Computed values

We ran LAK ΔSCF on r2SCAN geometries on an In atom (with a share of the trapped electrons; neighbours O at 2.09, 2.11, 2.23 and 2.39 Å; nearest metal In at 2.87 Å; 3.2 Å from the defect) at interstitial H (charge -1; as a hydroxyl; nearest metals Ga at 2.3 Å, Zn at 2.6 Å, In at 2.8 Å, In at 2.8 Å and Zn at 2.9 Å) in low-density non-crystalline InGaZnO4 (mass density 5.53 g/cm³) (remark: not checked against measurements; a learned potential made the glass; it may ionize in a larger cell; metals trap two of the electrons, and in HSE06 such forms are almost never as stable as charge +1; includes a lasting rearrangement of the glass; without the cell's charged background, about 0.2 eV higher per unit of positive charge) and found that its core-level In 3d binding-energy shift (relative to its element's mean in the defect-free film) is -0.62 eV.
We ran r2SCAN+rVV10 on a 6-atom Ta cluster on TiN(111), with a full layer of O in the places of the next N (lowest heaped or upright form) (remark: an idealized termination) and found that its shortest Ta-Ta distance within the cluster is 2.50 Å, its shortest distance to a surface O atom is 1.97 Å, its net Bader charge on the cluster is 4.23 e, its net Hirshfeld spin moment on the cluster is 0.0 μB and its adhesion energy against the free cluster frozen in this shape (positive if bound) is 11.57 eV.
When Mg-doped layered hexagonal ZnO (8.33% of cation sites, layers held flat) (stress-free, one quasi-random Zn44Mg4O48 cell) is calculated with r2SCAN+rVV10 (remark: not checked against measurements), the lattice constant a is 3.419 Å and the lattice constant c is 4.419 Å.
When gaseous Cr(dmap)3 (dmap: 1-dimethylamino-2-propoxo) is calculated with PBE0-D3(BJ), the shortest Cr-O distance (centre to ligand) is 1.891 Å, the longest Cr-O distance (centre to ligand) is 1.921 Å, the shortest Cr-N distance (centre to ligand) is 2.227 Å, the longest Cr-N distance (centre to ligand) is 2.346 Å, the intrinsic atomic orbital charge on the central Cr is 1.41 e and the Bader charge on the central Cr is 1.81 e.
We ran r2SCAN+rVV10 on rutile TiO2 with 1 Be for Ti and 2 interstitial H in 16 formula units (lowest arrangement found, stress-free, space group P1, the ideal rutile cell's axes a ≤ b) (remark: not checked against measurements; the rutile cell is partly reconstructed; the rutile cell can't hold a distortion that may lower it) and found that its lattice constant a is 4.587 Å, its lattice constant b is 4.646 Å, its lattice constant c is 2.940 Å, its volume per formula unit is 31.33 Å³ and its largest deviation of a cell angle from 90° is 0.2 degrees.
We ran r2SCAN meta-GGA on an O atom (bonded to 3 In and 1 Ga; 3.41 Å from the defect) at an O vacancy holding two H (charge +2; as one H on metal and a hydroxyl; the missing O was bonded to 2 In and 2 Zn; nearest metals In at 2.0 Å, Zn at 2.2 Å, In at 2.4 Å, Zn at 2.7 Å and Zn at 3.1 Å) in amorphous In-Ga-Zn-O (In:Ga:Zn = 3:1:1) (remark: such values missed their lab check; a learned potential made the glass) and found that its quadrupole coupling C_Q of ¹⁷O is -1.66 MHz and its field-gradient asymmetry η is 0.22.
When the triply charged cation [Ga(C3H3NS)(H2O)5]³⁺ in water (octahedral, singlet, ligand bound by 1 ring N; ligand, in any protonation state: thiazole) is calculated with ωB97M-V/SMD//B3LYP-D4 with no outer waters, the intrinsic atomic orbital charge on Ga is 1.39 e, the intrinsic atomic orbital charge on the thiazole ligand is 0.35 e, the mean intrinsic atomic orbital charge per water ligand is 0.25 e and the intrinsic atomic orbital charge on the most positive H is 0.458 e.
We ran r2SCAN molecular dynamics on a recoiling As atom in GaAs [F-43m] (bonded to 4 Ga, 144-atom cell at 0 K, kicked along [0.75 0.4 1], 54° from pointing at a bonded neighbour, on a line that passes 1.3 Å from the As atom 3.8 Å ahead) and found that its farthest excursion of the struck atom (after a recoil of 6.91 eV) is 2.09 Å, its farthest excursion of the struck atom (after a recoil of 8.29 eV) is 2.33 Å, its farthest excursion of the struck atom (after a recoil of 9.95 eV) is 2.65 Å, its farthest excursion of the struck atom (after a recoil of 11.9 eV) is 3.49 Å, its farthest excursion of the struck atom (after a recoil of 13.1 eV) is 4.08 Å and its farthest excursion of the struck atom (after a recoil of 14.3 eV) is 5.11 Å.
When the F dopant at the O site of amorphous Ga-Zn-O with cation ratio Ga:Zn = 1:5 (at an O site originally bonded to Zn at 1.90 Å, Zn at 1.95 Å, Zn at 1.99 Å, Zn at 2.06 Å, Fermi level at the conduction band minimum, against ½F2 and ½O2) is calculated with HSE06 hybrid DFT (remark: a learned potential made the glass; not checked against measurements; one site in one model; includes a lasting rearrangement of the glass), the formation energy (charge -1) is 0.37 eV.
We ran r2SCAN meta-GGA on the hcp Ru(0001) / 7.2 O atoms per nm² / CsCl-type RuAl(110) junction (listed from the bottom up, matched at 15:8 surface cells, strained by up to 2%, close-packed rows parallel) (remark: this method missed its lab check; an idealized interface; the parted faces rebuild; a lower structure may exist) and found that its work of separation (at the weakest cut) is 2.42 J/m².
We ran harmonic transition-state theory on RPBE//rev-vdW-DF2 on the surface reaction CHCC(ads) → CHC(ads) + C(ads) on Si-terminated PtSi(011) (lattice constants b < a < c) (remark: the surface itself rearranges) and found that its log10 of the forward rate constant in s⁻¹ (200 °C) is -15.9, its log10 of the forward rate constant in s⁻¹ (300 °C) is -10.9, its log10 of the forward rate constant in s⁻¹ (400 °C) is -7.5 and its log10 of the backward rate constant in s⁻¹ (300 °C, per site at unit coverages) is -0.8.
When the Ruddlesden-Popper phase Ba3Zr2O7 (stress-free, space group I4/mmm, the ideal Ruddlesden-Popper cell's axes a ≤ b) is calculated with r2SCAN+rVV10 (remark: not checked against measurements; functionals give different space groups), the mean bond angle at the anions that join octahedra is 178.9 degrees.
When the gas-phase dissociative ionization e⁻ + NiCl2(OMe2) → NiCl2⁺ + Me2O + 2 e⁻ is calculated with r2SCAN-D4//ωB97X-D3(BJ) (remark: not checked against measurements; a ground state's spin is unsure), the thermochemical threshold energy at 0 K is 12.18 eV.
We ran transition-state theory on optB88-vdW//r2SCAN+rVV10 on the reaction O-H* + MoOCl4 → O-MoOCl3* + HCl at a full inhibitor layer of acetylacetone (enol) (bound by Hacac + OH* → C5H7O2* + H2O; 3.6 per nm²), less one molecule per cell, on a-Al2O3 with a surface OH coverage of 7.2 per nm² (1.11 nm² cell, gas at 10 Pa) (remark: not checked against measurements; one patch of a glass that a learned potential made; the slab has a lower form; with estimated vibrations) and found that its Arrhenius activation energy of desorption of the gaseous product (400 °C) is 0.26 eV and its log10 of the rate constant of desorption of the gaseous product in s⁻¹ (400 °C) is 12.3.
We ran r2SCAN molecular dynamics on the recoil ejection of Si from the surface of bare Si(111), with adatoms and rest atoms (2×2) (kick along the outward normal to the Si atom, which has 3 Si-Si bonds to the surface and lies 0.70 Å below the highest atom, 1.54 nm² cell at 0 K, one trajectory after a recoil of 7.681 eV) and found that its force pulling the Si back (at 7.55 fs) is 3.09 eV/Å, its force pulling the Si back (at 16 fs) is 4.17 eV/Å, its force pulling the Si back (at 24.59 fs) is 3.83 eV/Å, its force pulling the Si back (at 38.27 fs) is 1.97 eV/Å, its force pulling the Si back (at 57.26 fs) is 0.95 eV/Å and its force pulling the Si back (at 80.94 fs) is 0.37 eV/Å.
We ran r2SCAN ΔSCF on r2SCAN+rVV10 geometries on an O atom (in a molecule with no bond to the surface; bonded to H and O; donating an H bond to O; one of 2 alike) of intact adsorbed H2O2 on amorphous SiO2 surface at a coverage of 4.1 OH per nm² (coverage 0.69 per nm²) (remark: not checked against measurements; one small patch, and a learned potential made the glass; the surface is metastable, as it has a lower form) and found that its initial-state part of the O 1s shift (relative to O bonded to H and O in gaseous H2O2) is 0.45 eV.
When C interstitial near SiO2 on polar-face 4H-SiC (0.6 Å into the amorphous SiO2 from interface 2, the C face, (000-1), of 4H-SiC against SiO2, bonded to 1 C + 2 O at charge +2, bonded to 1 C + 1 H + 1 O + 1 Si at charge -2) is calculated with HSE06 hybrid DFT (remark: one site in one model), the net spin moment (charge state +2) is 0.00 μB, the length of the C atom's shortest bond, to O (charge state +2) is 1.285 Å and the intrinsic atomic orbital (IAO) charge of the C atom (charge state +2) is 0.56 e.
When Gd_C in 4H-silicon carbide (on the 2a site with 4 Si neighbours at a mean 1.89 Å) is calculated with r2SCAN with HSE06 band edges (remark: a further charge may be stable; a charge may not be stable; this method missed its lab check), the highest stable charge is 5 e.
We ran r2SCAN+rVV10 on the etch step *ReF + *F → ReF2(g) (the Re is an adatom, and takes F from the terrace) on Re(0001) with 3.8 F per nm² on its terrace (1.05 nm² cell) (remark: not checked against measurements; the open-shell product is less sure) and found that its overall barrier (largest rise from any state to a later one, desorption included) is 5.49 eV.
When the oxidative addition reaction Ir(acac)(CO) + CH3OH → IrH(CH3O)(acac)(CO) in the gas phase (acac: acetylacetonate) is calculated with ωB97X-D3(BJ), the reaction entropy at 298 K and 1 bar is -167.3 J/(mol K) and the zero-point contribution to the reaction enthalpy is -1.5 kJ/mol.
We ran r2SCAN+rVV10 on the reaction Si-O + HF → Si-F + H-O of one molecule with one Si-O bond in amorphous Si2N2O (at one 1.63 Å bond picked for a low transition state, with the attacked Si bonded to 3 O and 1 N, and the leaving O to 2 Si at an angle of 120° to the bond, at the transition state) (remark: a learned potential made the glass; the attacked bond doesn't fully break) and found that its imaginary wavenumber with the rest of the glass held still is 437 cm-1, its distance from the attacked Si to the leaving O is 1.73 Å, its distance from the attacked Si to the molecule's F is 2.07 Å, its distance from the molecule's F to the transferred H is 1.08 Å and its distance from the leaving O to the transferred H is 1.30 Å.
When a Si dangling bond (backed by three Si, a centre of the Pb family) with added Cl near the interface of SiO2 on Si(001) (model 3) (0.9 Å into the Si from interface 1) is calculated with HISS (remark: one site in one model; the site was built around H, so may be tight; a lower structure may be missing; not checked against measurements), the binding energy (positive if bound) relative to a free Cl atom (charge 0 before and after) is 3.86 eV, the binding energy (positive if bound) relative to a free Cl atom (Fermi level at the VBM of Si) is 3.79 eV, the binding energy (positive if bound) relative to a free Cl atom (Fermi level at mid-gap of Si) is 3.86 eV and the binding energy (positive if bound) relative to a free Cl atom (Fermi level at the CBM of Si) is 3.65 eV.
We ran DD-PBE0 on HSE06 geometries on B on Ga's site in wurtzite GaN [P63mc] (charge +1, spin 1/2, about C3v symmetry, nucleus: Ga with 4 N at 1.93 to 2.05 Å, 5.2 Å from the atom with the most spin, mean of 3 alike) (remark: the isotropic part lacks core polarization) and found that its isotropic ⁶⁹Ga hyperfine coupling a is -8.09 MHz and its axial ⁶⁹Ga hyperfine coupling b (A∥ = a + 2b) is 1.10 MHz.
When a Ga atom (bonded to 4 O; 2.64 Å from the defect) at an O vacancy (charge +2; the missing O was bonded to 3 Ga; nearest metals Ga at 2.4 Å, Ga at 2.5 Å, Ga at 2.6 Å, Ga at 2.8 Å and Zn at 3.0 Å) in amorphous oxide of Ga and Zn in the atomic ratio 2:1 is calculated with r2SCAN meta-GGA (remark: not checked against measurements; a learned potential made the glass; includes a lasting rearrangement of the glass; without the cell's charged background, about 0.2 eV higher per unit of positive charge; with the core hole its sign may differ), the initial-state Ga 1s binding-energy shift (relative to its element's mean in the defect-free film) is -0.07 eV and the initial-state Ga 1s binding-energy shift (relative to the same atom without the defect) is 0.25 eV.